{"formula": "Ar + Fe system (two neutral atoms in free space)", "case": "state: lowest found, energy reference: free atoms", "xc": "scalar-relativistic MP2", "remark": "not checked against measurements", "V(r = 0.5 Å) [eV]": 908.3, "V(r = 0.6 Å) [eV]": 521.0, "V(r = 0.7 Å) [eV]": 287.3, "V(r = 0.8 Å) [eV]": 164.1, "V(r = 0.9 Å) [eV]": 100.8, "V(r = 1 Å) [eV]": 66.16}
{"formula": "Hg + Pb system (two neutral atoms in free space)", "case": "state: lowest found, energy reference: free atoms", "xc": "scalar-relativistic ωB97M-V", "remark": "not checked against measurements; lacks spin-orbit coupling, which matters here", "V(r = 1.2 Å) [eV]": 177.1, "V(r = 1.3 Å) [eV]": 116.8, "V(r = 1.4 Å) [eV]": 76.59, "V(r = 1.5 Å) [eV]": 50.10, "V(r = 1.6 Å) [eV]": 32.77, "V(r = 1.8 Å) [eV]": 13.86}
{"formula": "He + Sr system (two neutral atoms in free space)", "case": "state: lowest found, energy reference: free atoms", "xc": "scalar-relativistic PBE0", "remark": "not checked against measurements", "V(r = 0.7 Å) [eV]": 78.48, "V(r = 0.8 Å) [eV]": 51.86, "V(r = 0.9 Å) [eV]": 35.63, "V(r = 1 Å) [eV]": 25.01, "V(r = 1.1 Å) [eV]": 17.68, "V(r = 1.2 Å) [eV]": 12.50}
{"formula": "Cu + Sn system (two neutral atoms in free space)", "case": "state: lowest found, energy reference: free atoms", "xc": "scalar-relativistic r²SCAN", "remark": "not checked against measurements", "V(r = 0.3 Å) [eV]": 8988.4, "V(r = 0.35 Å) [eV]": 6033.0, "V(r = 0.4 Å) [eV]": 4218.1, "V(r = 0.45 Å) [eV]": 3031.7, "V(r = 0.5 Å) [eV]": 2161.5, "V(r = 0.6 Å) [eV]": 1151.2}
{"formula": "B + Y system (two neutral atoms in free space)", "case": "state: lowest found, energy reference: free atoms", "xc": "scalar-relativistic Hartree-Fock", "remark": "not checked against measurements", "V(r = 0.4 Å) [eV]": 843.6, "V(r = 0.45 Å) [eV]": 612.6, "V(r = 0.5 Å) [eV]": 455.8, "V(r = 0.6 Å) [eV]": 268.8, "V(r = 0.7 Å) [eV]": 167.0, "V(r = 0.8 Å) [eV]": 104.7}
{"formula": "As + Zr system (two neutral atoms in free space)", "case": "state: lowest found, energy reference: free atoms", "xc": "scalar-relativistic r²SCAN", "remark": "not checked against measurements", "V(r = 0.3 Å) [eV]": 8395.3, "V(r = 0.35 Å) [eV]": 5667.0, "V(r = 0.4 Å) [eV]": 3918.6, "V(r = 0.45 Å) [eV]": 2811.5, "V(r = 0.5 Å) [eV]": 2086.2, "V(r = 0.6 Å) [eV]": 1116.6}
{"formula": "P + Sc system (two neutral atoms in free space)", "case": "state: lowest found, energy reference: free atoms", "xc": "scalar-relativistic CCSD(T)", "remark": "not checked against measurements; less sure, as one determinant describes the pair poorly", "V(r = 0.3 Å) [eV]": 2746.5, "V(r = 1.3 Å) [eV]": 19.71}
{"formula": "C + V system (two neutral atoms in free space)", "case": "state: lowest found, energy reference: free atoms", "xc": "scalar-relativistic Hartree-Fock", "remark": "not checked against measurements", "V(r = 1.4 Å) [eV]": 2.285}
{"formula": "Cs + Pb system (two neutral atoms in free space)", "case": "state: lowest found, energy reference: free atoms", "xc": "scalar-relativistic CCSD(T)", "remark": "not checked against measurements", "V(r = 1 Å) [eV]": 399.1, "V(r = 1.1 Å) [eV]": 260.5}
{"formula": "isolated system of two neutral manganese atoms", "case": "state: lowest found, energy reference: free atoms", "xc": "scalar-relativistic Hartree-Fock", "remark": "not checked against measurements", "V(r = 0.5 Å) [eV]": 1081.1, "V(r = 0.6 Å) [eV]": 543.0, "V(r = 0.7 Å) [eV]": 292.8, "V(r = 0.8 Å) [eV]": 170.2, "V(r = 0.9 Å) [eV]": 103.9, "V(r = 1 Å) [eV]": 66.45}
{"formula": "F + Ti system (two neutral atoms in free space)", "case": "state: lowest found, energy reference: free atoms", "xc": "scalar-relativistic PBE0", "remark": "not checked against measurements", "V(r = 0.9 Å) [eV]": 45.88, "V(r = 1 Å) [eV]": 26.97, "V(r = 1.1 Å) [eV]": 14.46, "V(r = 1.2 Å) [eV]": 6.138, "V(r = 1.3 Å) [eV]": 0.800, "V(r = 1.4 Å) [eV]": -2.438}
{"formula": "Al + In system (two neutral atoms in free space)", "case": "state: lowest found, energy reference: free atoms", "xc": "scalar-relativistic CCSD(T)", "remark": "not checked against measurements", "V(r = 0.5 Å) [eV]": 1201.6, "V(r = 0.6 Å) [eV]": 693.3, "V(r = 0.7 Å) [eV]": 429.6, "V(r = 0.8 Å) [eV]": 274.8, "V(r = 0.9 Å) [eV]": 170.8, "V(r = 1 Å) [eV]": 107.0}
{"formula": "an isolated pair of neutral In and Sn atoms", "case": "lowest electronic state found, relative to the separate atoms", "xc": "scalar-relativistic MP2", "remark": "not checked against measurements", "V(r = 1 Å) [eV]": 284.3, "V(r = 1.1 Å) [eV]": 182.3, "V(r = 1.2 Å) [eV]": 116.5, "V(r = 1.3 Å) [eV]": 74.51, "V(r = 1.4 Å) [eV]": 47.94, "V(r = 1.5 Å) [eV]": 30.95}
{"formula": "Ti + Os system (two neutral atoms in free space)", "case": "state: lowest found, energy reference: free atoms", "xc": "scalar-relativistic LDA", "remark": "not checked against measurements; lacks spin-orbit coupling, which matters here", "V(r = 1.6 Å) [eV]": -5.526, "V(r = 1.8 Å) [eV]": -8.223}
{"formula": "Xe + Os system (two neutral atoms in free space)", "case": "state: lowest found, energy reference: free atoms", "xc": "scalar-relativistic Hartree-Fock", "remark": "not checked against measurements; lacks spin-orbit coupling, which matters here", "V(r = 1.2 Å) [eV]": 147.1, "V(r = 1.3 Å) [eV]": 98.56, "V(r = 1.4 Å) [eV]": 66.11, "V(r = 1.5 Å) [eV]": 44.95, "V(r = 1.6 Å) [eV]": 30.97, "V(r = 1.8 Å) [eV]": 15.01}
{"formula": "an isolated pair of neutral Cu and Ga atoms", "case": "lowest electronic state found, relative to the separate atoms", "xc": "scalar-relativistic LDA", "remark": "not checked against measurements", "V(r = 0.6 Å) [eV]": 766.7, "V(r = 0.7 Å) [eV]": 448.2, "V(r = 0.8 Å) [eV]": 265.8, "V(r = 0.9 Å) [eV]": 160.5, "V(r = 1 Å) [eV]": 95.84, "V(r = 1.1 Å) [eV]": 57.14}